MoSi2-type AlCr2, indium-on-aluminum substitution, 1 out of 9 by r2SCAN -> a-axis lattice constant 2.941 Å, c lattice constant 8.723 Å, average nearest-neighbor distance at the 14-coordinate dopant site 2.778 Å, relative change in mean atomic volume 1.859 %
Li3Cs2Br5 (C2/m), sulfur-on-bromine substitution (4-fold site), 1 out of 15 by HSE06 -> a-axis lattice constant 15.61 Å, b-axis lattice constant 4.513 Å, c lattice constant 10.07 Å, d_avg (doped site to nearest atom) 2.393 Å, relative change in mean atomic volume 0.898 %
magnesium metasilicate post-perovskite, germanium-on-silicon substitution, 1 out of 6 by PBEsol -> a-axis lattice constant 2.715 Å, b-axis lattice constant 9.159 Å, c lattice constant 6.717 Å, average nearest-neighbor distance at the 6-coordinate dopant site 1.893 Å, relative change in mean atomic volume 2.108 %
Ti2ZrSe6, atomically thin sheet by r2SCAN -> a-axis lattice constant 3.656 Å, b-axis lattice constant 18.96 Å, thickness d from the bottommost to the topmost atom 3.129 Å
InPdPtY (F-43m) by r2SCAN -> a-axis lattice constant 6.753 Å
Ti2TaRuAl4 (Pmm2) by r2SCAN -> a-axis lattice constant 3.875 Å, b-axis lattice constant 3.969 Å, c lattice constant 8.109 Å
indium orthophosphate (I4_1/amd), titanium-on-indium substitution, 1 out of 8 by r2SCAN -> a-axis lattice constant 6.674 Å, c lattice constant 5.874 Å, average nearest-neighbor distance at the 8-coordinate dopant site 2.193 Å, relative change in mean atomic volume -0.945 %
Fe3Si (Fm-3m), Sn substituting for Si, 1 in 8 by PBEsol -> a-axis lattice constant 5.580 Å, average nearest-neighbor distance at the 8-coordinate dopant site 2.515 Å, relative change in mean atomic volume 2.874 %
MoTiSeTe3 (C2/m) by r2SCAN+rVV10 -> a-axis lattice constant 26.82 Å, b-axis lattice constant 3.560 Å, c lattice constant 6.249 Å, density ρ 6.761 g cm⁻³, average nearest-neighbor distance 2.631 Å, conventional-cell β 94.30 deg
AlIn2PAs2 (P1) by r2SCAN -> a-axis lattice constant 4.166 Å, b-axis lattice constant 7.212 Å, c lattice constant 11.01 Å
ZnN6 (P1) by HSE06 -> a-axis lattice constant 5.782 Å, b-axis lattice constant 6.289 Å, c lattice constant 7.276 Å
Ga3In3As2Sb4 (Pmm2), cadmium-on-gallium substitution (site 1 of 3), 1 out of 6 by r2SCAN -> a-axis lattice constant 4.356 Å, b-axis lattice constant 4.394 Å, c lattice constant 18.87 Å, average nearest-neighbor distance at the 4-coordinate dopant site 2.769 Å, relative change in mean atomic volume 1.047 %